Calculated properties

Q: What does r²SCAN give for the (110) surface of half-Heusler MnIrSb [F$\bar{4}$3m] (terminated by MnIrSb over MnIrSb)?
A: The tensile surface stress τ averaged over in-plane directions is 0.8 N/m.

Q: What does r2SCAN+rVV10 give for the (001) surface of Ag2 Hg1 Se2 Sn1 Te2 [Fmm2] (terminated by a half layer of Ag over 2 Se and, on the other side, terminated by a half layer of Ag over 2 Te)?
A: The average surface energy of the two slab faces is 0.33 J/m^2 and the mean direction-averaged surface stress (tensile positive) is 0.1 N/m.